Relaxed structures from a DFT study of interstitial Mg at the perfect 60° dislocation in Si (Fd-3m)

They can include metastable forms and reference structures, such as a clean host or a free molecule. Learned potentials proposed many of the starting structures, and made any amorphous part.

The defect in the dipole's cell (MgSi576, charge +2), relaxed in r2SCAN:
577
Lattice="18.2425 -18.9558 -1.0481 21.6862 18.9558 0.6063 0 0 15.3992" pbc="T T T"
Si 23.815 -0.415 -0.184
Si 25.944 0.459 -0.174
Si 17.626 -2.763 -0.061
Si 19.822 -16.203 0.009
Si 22.108 -15.404 0.022
Si 22.259 -5.931 0.049
Si 15.476 -3.598 0.007
Si 22.1 -3.566 -0.033
Si 24.31 -2.749 -0.011
Si 15.486 -15.431 0.066
Si 15.64 -13.08 0.135
Si 22.273 -13.036 0.071
Si 17.846 -12.25 0.088
Si 24.548 -12.275 0.112
Si 17.891 -9.891 0.106
Si 24.593 -9.88 0.109
Si 20.102 -9.088 0.082
Si 13.5 -6.83 0.145
Si 20.047 -6.725 0.05
Si 26.842 -6.657 0.124
Si 15.642 -5.95 0.087
Si 11.299 -3.178 0.143
Si 13.544 -9.148 0.174
Si 26.85 -9.083 0.168
Si 29.096 -5.773 0.189
Si 29.101 -3.319 0.152
Si 11.344 -9.874 0.342
Si 10.892 -0.93 0.331
Si 31.539 -2.641 0.354
Si 9.129 -6.139 0.482
Si 38.796 -0.429 0.513
Si 32.229 -0.332 0.455
Si 34.505 0.399 0.521
Si 6.914 -6.779 0.603
Si 9.144 -3.854 0.587
Si 34.953 2.733 0.732
Si 4.989 -2.747 0.755
Si 30.799 3.856 0.902
Si 33.031 6.776 0.881
Si 5.432 -0.412 0.969
Si 7.708 0.309 1.039
Si 1.146 0.41 0.973
Si 30.815 6.141 1.003
Si 8.399 2.618 1.133
Si 28.598 9.872 1.139
Si 29.044 0.918 1.234
Si 28.647 3.174 1.344
Si 10.841 3.286 1.342
Si 10.841 5.74 1.296
Si 26.434 6.825 1.331
Si 13.088 9.056 1.315
Si 26.399 9.143 1.303
Si 24.302 13.067 1.347
Si 17.675 5.91 1.432
Si 24.292 5.943 1.392
Si 13.094 6.63 1.359
Si 19.886 6.708 1.43
Si 19.836 9.071 1.4
Si 15.343 9.858 1.373
Si 22.046 9.878 1.374
Si 22.096 12.237 1.394
Si 15.393 12.253 1.372
Si 17.666 13.016 1.412
Si 24.457 15.418 1.417
Si 15.621 2.723 1.495
Si 22.299 2.745 1.54
Si 17.828 3.545 1.514
Si 24.444 3.59 1.479
Si 17.835 15.383 1.464
Si 20.119 16.185 1.475
Si 13.976 -0.459 1.674
Si 20.534 -0.418 1.724
Si 16.115 0.387 1.663
Si 22.71 0.405 1.732
Si 27.177 -0.314 1.758
Si 18.759 -15.4 1.946
Si 18.753 -3.571 1.88
Si 25.538 -3.509 1.946
Si 14.377 -2.808 1.926
Si 20.937 -2.765 1.869
Si 16.523 -16.239 1.969
Si 18.93 -13.04 2.002
Si 21.169 -12.24 1.997
Si 21.219 -9.873 2.006
Si 16.798 -9.097 2.036
Si 23.457 -9.086 2.023
Si 16.738 -6.745 2.012
Si 23.417 -6.706 1.986
Si 18.922 -5.931 1.967
Si 25.652 -5.893 2.024
Si 12.364 -3.905 2.047
Si 27.782 -2.626 2.005
Si 14.582 -12.259 2.067
Si 14.614 -9.922 2.095
Si 27.974 -9.927 2.112
Si 30.232 -6.628 2.138
Si 12.437 -6.187 2.122
Si 32.519 -5.887 2.244
Si 10.24 -9.157 2.305
Si 32.644 -3.5 2.285
Si 34.99 -2.766 2.348
Si 31.188 0.716 2.284
Si 10.232 -6.858 2.367
Si 35.504 -0.437 2.438
Si 8.125 -2.95 2.547
Si 37.772 0.38 2.455
Si 5.865 -5.961 2.551
Si 5.938 -3.635 2.648
Si 33.965 3.621 2.672
Si 10.846 -0.897 2.776
Si 31.761 2.944 2.763
Si 34.062 5.95 2.776
Si 2.186 -0.4 2.9
Si 4.475 0.404 2.938
Si 8.567 -0.669 2.959
Si 4.952 2.74 2.995
Si 29.718 6.839 2.976
Si 29.7 9.141 3.036
Si 7.299 3.462 3.06
Si 7.419 5.853 3.093
Si 27.55 6.068 3.236
Si 9.708 6.593 3.198
Si 11.962 9.894 3.221
Si 25.309 9.936 3.224
Si 12.149 2.622 3.322
Si 14.286 5.874 3.305
Si 16.52 6.689 3.344
Si 23.186 6.732 3.316
Si 16.482 9.069 3.308
Si 23.136 9.086 3.293
Si 18.72 9.857 3.325
Si 18.774 12.225 3.335
Si 25.346 12.262 3.258
Si 21.014 13.027 3.33
Si 25.552 2.799 3.413
Si 14.396 3.491 3.384
Si 21.17 3.559 3.446
Si 27.628 3.747 3.362
Si 21.005 5.917 3.361
Si 21.19 15.387 3.39
Si 23.433 16.218 3.372
Si 12.691 0.304 3.502
Si 18.989 2.745 3.461
Si 17.222 -0.426 3.63
Si 19.386 0.4 3.623
Si 23.912 -0.401 3.679
Si 26.071 0.489 3.676
Si 22.104 -3.561 3.815
Si 17.635 -2.768 3.796
Si 24.319 -2.747 3.838
Si 19.821 -16.199 3.86
Si 15.471 -15.43 3.902
Si 22.104 -15.397 3.871
Si 22.271 -13.032 3.92
Si 17.844 -12.252 3.935
Si 20.102 -9.087 3.929
Si 20.048 -6.723 3.897
Si 15.642 -5.956 3.942
Si 22.261 -5.927 3.897
Si 15.488 -3.602 3.852
Si 11.221 -2.997 3.856
Si 15.634 -13.076 3.972
Si 24.545 -12.271 3.959
Si 17.89 -9.892 3.954
Si 24.591 -9.879 3.956
Si 26.848 -9.083 4.016
Si 13.514 -6.87 4.049
Si 26.838 -6.658 3.97
Si 29.089 -5.773 4.032
Si 29.082 -3.322 3.984
Si 13.548 -9.179 4.053
Si 11.341 -9.898 4.197
Si 31.505 -2.649 4.191
Si 32.079 -0.319 4.211
Si 9.138 -6.094 4.319
Si 34.415 0.409 4.328
Si 6.924 -6.751 4.445
Si 9.136 -3.796 4.412
Si 38.8 -0.434 4.37
Si 5.015 -2.748 4.621
Si 34.93 2.734 4.561
Si 33.022 6.75 4.736
Si 1.129 0.416 4.82
Si 30.809 3.797 4.766
Si 5.534 -0.423 4.859
Si 30.808 6.095 4.86
Si 7.879 0.288 4.976
Si 8.432 2.624 4.994
Si 28.601 9.897 4.983
Si 26.423 6.863 5.13
Si 26.396 9.174 5.127
Si 10.856 3.294 5.2
Si 10.847 5.744 5.15
Si 24.294 5.951 5.236
Si 13.097 6.632 5.211
Si 13.089 9.056 5.166
Si 15.344 9.856 5.225
Si 22.047 9.878 5.226
Si 15.394 12.248 5.224
Si 22.098 12.238 5.246
Si 24.308 13.062 5.209
Si 15.61 2.723 5.343
Si 28.718 3.007 5.298
Si 24.439 3.597 5.321
Si 17.672 5.907 5.283
Si 19.884 6.706 5.283
Si 19.836 9.071 5.251
Si 17.667 13.012 5.263
Si 17.836 15.377 5.314
Si 24.473 15.417 5.281
Si 20.117 16.182 5.325
Si 22.297 2.752 5.383
Si 17.825 3.54 5.365
Si 13.844 -0.504 5.497
Si 16.011 0.375 5.497
Si 22.712 0.411 5.548
Si 20.549 -0.418 5.558
Si 18.759 -3.574 5.734
Si 20.942 -2.764 5.719
Si 27.233 -0.342 5.663
Si 16.506 -16.234 5.813
Si 18.75 -15.404 5.795
Si 21.166 -12.244 5.848
Si 23.413 -6.711 5.836
Si 18.93 -5.932 5.818
Si 12.292 -3.736 5.81
Si 25.534 -3.52 5.795
Si 14.379 -2.811 5.763
Si 18.925 -13.043 5.852
Si 14.6 -12.273 5.922
Si 21.215 -9.876 5.856
Si 16.803 -9.095 5.887
Si 23.455 -9.091 5.873
Si 16.746 -6.741 5.862
Si 12.389 -6.061 5.938
Si 25.648 -5.901 5.874
Si 27.781 -2.657 5.859
Si 14.631 -9.948 5.955
Si 27.974 -9.923 5.96
Si 30.23 -6.621 5.984
Si 10.244 -9.14 6.144
Si 32.518 -5.879 6.09
Si 32.642 -3.489 6.121
Si 10.223 -6.838 6.206
Si 34.986 -2.762 6.191
Si 31.381 0.663 6.215
Si 35.455 -0.425 6.254
Si 37.746 0.385 6.292
Si 29.094 0.88 6.283
Si 5.882 -5.955 6.407
Si 8.186 -2.95 6.42
Si 5.982 -3.626 6.512
Si 34.008 3.629 6.532
Si 31.822 2.943 6.627
Si 34.078 5.955 6.628
Si 2.167 -0.396 6.729
Si 4.437 0.415 6.747
Si 4.951 2.746 6.836
Si 29.712 6.859 6.81
Si 8.769 -0.726 6.917
Si 7.299 3.477 6.901
Si 7.418 5.863 6.938
Si 29.704 9.158 6.875
Si 9.708 6.6 7.046
Si 27.571 3.896 7.121
Si 27.51 6.181 7.053
Si 23.141 9.088 7.144
Si 11.962 9.899 7.07
Si 25.325 9.913 7.084
Si 25.363 12.25 7.115
Si 12.151 2.591 7.18
Si 25.554 2.812 7.247
Si 14.391 3.481 7.237
Si 14.282 5.866 7.158
Si 21.012 5.916 7.212
Si 16.515 6.684 7.195
Si 23.195 6.735 7.165
Si 16.48 9.064 7.158
Si 18.717 9.854 7.175
Si 18.772 12.222 7.186
Si 21.009 13.024 7.18
Si 21.182 15.384 7.238
Si 23.418 16.222 7.214
Si 18.993 2.745 7.311
Si 21.176 3.555 7.297
Si 17.219 -0.422 7.446
Si 12.753 0.278 7.425
Si 23.823 -0.409 7.515
Si 19.395 0.399 7.452
Si 25.953 0.467 7.483
Si 17.626 -2.763 7.638
Si 19.822 -16.203 7.708
Si 22.108 -15.404 7.721
Si 20.048 -6.724 7.75
Si 22.26 -5.929 7.748
Si 15.476 -3.598 7.706
Si 22.102 -3.564 7.666
Si 24.312 -2.745 7.683
Si 15.485 -15.431 7.766
Si 15.639 -13.08 7.833
Si 22.273 -13.036 7.77
Si 17.845 -12.25 7.787
Si 24.547 -12.275 7.811
Si 17.891 -9.891 7.805
Si 24.592 -9.881 7.808
Si 20.102 -9.088 7.781
Si 13.5 -6.831 7.844
Si 26.84 -6.659 7.82
Si 15.642 -5.95 7.786
Si 29.091 -3.321 7.837
Si 11.299 -3.178 7.842
Si 13.543 -9.149 7.873
Si 26.849 -9.084 7.867
Si 29.092 -5.774 7.886
Si 11.343 -9.876 8.04
Si 10.892 -0.93 8.03
Si 31.526 -2.662 8.051
Si 32.216 -0.36 8.122
Si 9.129 -6.14 8.181
Si 38.794 -0.429 8.213
Si 34.493 0.401 8.223
Si 6.914 -6.778 8.302
Si 9.144 -3.854 8.287
Si 34.949 2.736 8.427
Si 4.99 -2.747 8.455
Si 30.806 3.849 8.587
Si 33.031 6.773 8.576
Si 5.433 -0.412 8.668
Si 7.708 0.309 8.738
Si 1.144 0.41 8.673
Si 29.049 0.912 8.733
Si 30.814 6.137 8.694
Si 8.399 2.618 8.833
Si 28.599 9.873 8.837
Si 28.649 3.164 9.023
Si 10.841 3.286 9.041
Si 10.841 5.739 8.995
Si 26.435 6.822 9.025
Si 13.087 9.056 9.014
Si 26.401 9.143 9.005
Si 24.302 13.067 9.048
Si 17.675 5.91 9.131
Si 24.292 5.945 9.092
Si 13.093 6.63 9.059
Si 19.885 6.709 9.129
Si 19.836 9.072 9.099
Si 15.343 9.857 9.074
Si 22.046 9.878 9.074
Si 22.096 12.237 9.094
Si 15.392 12.252 9.071
Si 17.666 13.015 9.112
Si 24.457 15.418 9.117
Si 15.62 2.723 9.194
Si 22.303 2.748 9.241
Si 17.827 3.545 9.213
Si 24.449 3.593 9.166
Si 17.833 15.383 9.162
Si 20.118 16.185 9.175
Si 13.975 -0.459 9.374
Si 20.533 -0.419 9.425
Si 27.18 -0.318 9.424
Si 16.113 0.387 9.362
Si 22.71 0.407 9.425
Si 18.759 -15.4 9.645
Si 18.753 -3.571 9.58
Si 25.536 -3.508 9.642
Si 14.377 -2.808 9.626
Si 20.937 -2.765 9.568
Si 16.522 -16.239 9.669
Si 18.93 -13.04 9.701
Si 21.169 -12.24 9.696
Si 21.219 -9.872 9.705
Si 16.798 -9.097 9.736
Si 23.458 -9.085 9.722
Si 16.738 -6.744 9.711
Si 23.418 -6.705 9.685
Si 18.922 -5.931 9.667
Si 25.654 -5.893 9.722
Si 12.364 -3.906 9.746
Si 27.786 -2.632 9.703
Si 14.584 -12.258 9.766
Si 14.614 -9.921 9.794
Si 27.973 -9.928 9.811
Si 30.231 -6.628 9.834
Si 12.437 -6.188 9.822
Si 32.519 -5.89 9.945
Si 10.241 -9.158 10.004
Si 32.643 -3.503 9.982
Si 34.989 -2.768 10.048
Si 31.212 0.729 9.965
Si 10.232 -6.858 10.066
Si 35.497 -0.437 10.137
Si 8.125 -2.951 10.247
Si 37.769 0.38 10.155
Si 5.865 -5.961 10.251
Si 5.938 -3.635 10.348
Si 33.974 3.625 10.373
Si 10.845 -0.898 10.475
Si 31.764 2.96 10.46
Si 34.062 5.955 10.474
Si 2.188 -0.4 10.598
Si 4.477 0.404 10.637
Si 8.567 -0.669 10.659
Si 4.952 2.74 10.694
Si 29.727 6.841 10.669
Si 29.701 9.144 10.734
Si 7.299 3.462 10.76
Si 7.419 5.853 10.793
Si 27.559 6.077 10.934
Si 9.708 6.593 10.897
Si 11.962 9.894 10.921
Si 25.308 9.936 10.924
Si 12.148 2.622 11.021
Si 14.285 5.874 11.005
Si 16.519 6.689 11.044
Si 23.185 6.732 11.015
Si 16.482 9.069 11.008
Si 23.135 9.086 10.992
Si 18.72 9.857 11.024
Si 18.775 12.225 11.034
Si 25.345 12.263 10.958
Si 21.014 13.027 11.03
Si 25.546 2.807 11.114
Si 14.395 3.491 11.083
Si 21.168 3.559 11.144
Si 27.632 3.746 11.053
Si 21.003 5.918 11.06
Si 21.19 15.387 11.089
Si 23.433 16.219 11.071
Si 12.69 0.304 11.202
Si 18.987 2.746 11.159
Si 17.22 -0.426 11.329
Si 19.383 0.4 11.321
Si 23.889 -0.422 11.379
Si 26.05 0.483 11.37
Mg 28.895 0.882 11.437
Si 22.1 -3.563 11.515
Si 17.634 -2.768 11.495
Si 24.32 -2.76 11.539
Si 19.822 -16.199 11.559
Si 15.475 -15.428 11.602
Si 22.104 -15.397 11.57
Si 22.272 -13.031 11.619
Si 17.845 -12.251 11.635
Si 20.102 -9.087 11.629
Si 20.048 -6.723 11.596
Si 15.642 -5.956 11.641
Si 22.262 -5.929 11.597
Si 15.487 -3.602 11.551
Si 11.221 -2.998 11.556
Si 15.634 -13.074 11.672
Si 24.545 -12.27 11.658
Si 17.89 -9.891 11.654
Si 24.592 -9.878 11.656
Si 26.849 -9.083 11.715
Si 13.514 -6.869 11.749
Si 26.837 -6.657 11.67
Si 29.09 -5.778 11.732
Si 29.085 -3.323 11.688
Si 13.549 -9.179 11.753
Si 11.342 -9.895 11.897
Si 31.509 -2.65 11.891
Si 32.084 -0.316 11.932
Si 9.138 -6.095 12.018
Si 34.427 0.417 12.033
Si 6.924 -6.752 12.144
Si 9.136 -3.796 12.111
Si 38.803 -0.434 12.066
Si 5.015 -2.748 12.321
Si 34.932 2.74 12.267
Si 33.028 6.753 12.438
Si 1.132 0.416 12.517
Si 30.824 3.811 12.473
Si 5.535 -0.423 12.558
Si 30.812 6.111 12.56
Si 7.879 0.288 12.676
Si 8.432 2.624 12.693
Si 28.601 9.895 12.683
Si 10.847 5.744 12.85
Si 26.422 6.859 12.828
Si 26.396 9.172 12.824
Si 10.856 3.294 12.9
Si 24.292 5.95 12.934
Si 13.097 6.631 12.91
Si 13.089 9.056 12.865
Si 15.344 9.855 12.925
Si 22.047 9.878 12.925
Si 15.395 12.247 12.924
Si 22.098 12.238 12.946
Si 24.308 13.063 12.908
Si 15.609 2.722 13.041
Si 28.73 3.053 13.048
Si 24.432 3.595 13.026
Si 17.671 5.906 12.983
Si 19.883 6.706 12.982
Si 19.836 9.071 12.951
Si 17.667 13.011 12.962
Si 17.837 15.376 13.013
Si 24.473 15.418 12.98
Si 20.118 16.181 13.023
Si 22.29 2.752 13.081
Si 17.823 3.539 13.064
Si 13.843 -0.504 13.196
Si 16.009 0.375 13.197
Si 20.545 -0.421 13.255
Si 22.708 0.411 13.253
Si 18.757 -3.575 13.433
Si 20.94 -2.766 13.42
Si 27.234 -0.354 13.412
Si 16.509 -16.234 13.513
Si 18.753 -15.403 13.494
Si 21.167 -12.243 13.547
Si 23.413 -6.71 13.537
Si 18.93 -5.933 13.518
Si 12.291 -3.737 13.509
Si 25.533 -3.521 13.501
Si 14.379 -2.812 13.463
Si 18.926 -13.042 13.552
Si 14.599 -12.274 13.624
Si 21.216 -9.875 13.556
Si 16.803 -9.096 13.587
Si 23.456 -9.09 13.573
Si 16.746 -6.742 13.562
Si 12.388 -6.062 13.638
Si 25.65 -5.903 13.576
Si 27.79 -2.671 13.571
Si 14.631 -9.948 13.655
Si 27.975 -9.922 13.661
Si 30.232 -6.62 13.686
Si 10.243 -9.141 13.846
Si 32.519 -5.876 13.789
Si 32.645 -3.483 13.828
Si 10.222 -6.838 13.906
Si 34.991 -2.761 13.89
Si 31.372 0.668 13.938
Si 35.466 -0.426 13.958
Si 37.754 0.385 13.987
Si 5.882 -5.956 14.106
Si 8.186 -2.95 14.12
Si 5.982 -3.626 14.212
Si 29.085 0.903 14.183
Si 34.009 3.627 14.239
Si 31.816 2.952 14.343
Si 34.077 5.955 14.333
Si 2.168 -0.396 14.428
Si 4.437 0.416 14.446
Si 4.951 2.746 14.535
Si 29.714 6.856 14.516
Si 8.768 -0.726 14.616
Si 7.299 3.477 14.6
Si 7.418 5.864 14.638
Si 29.703 9.157 14.575
Si 9.708 6.6 14.746
Si 27.507 6.183 14.753
Si 23.141 9.087 14.843
Si 11.963 9.899 14.77
Si 25.325 9.913 14.782
Si 25.363 12.25 14.812
Si 12.151 2.591 14.88
Si 14.392 3.481 14.937
Si 27.536 3.899 14.867
Si 14.282 5.866 14.858
Si 21.012 5.915 14.911
Si 16.515 6.684 14.895
Si 23.194 6.733 14.866
Si 16.48 9.064 14.858
Si 18.717 9.854 14.875
Si 18.772 12.221 14.885
Si 21.009 13.024 14.879
Si 21.183 15.383 14.937
Si 23.419 16.222 14.913
Si 18.991 2.745 15.009
Si 25.533 2.796 14.952
Si 21.173 3.555 14.999
Si 17.218 -0.422 15.144
Si 12.753 0.277 15.125
Si 19.394 0.399 15.152
